Computed values

At the PBEsol on HSE06 geometries level, C on O's site next to Cl on O's site in monoclinic ZrO2 (P21/c) (charge -2, spin 1/2, on the O site with 4 Zr at a mean 2.21 Å and the O site with 3 Zr at a mean 2.09 Å, about C1 symmetry, nucleus: Zr with 7 O at 2.02 to 2.31 Å, 3.27 Å from the atom with the most spin) (remark: not checked against measurements) shows a ⁹¹Zr quadrupole coupling constant CQ of -19.3 MHz.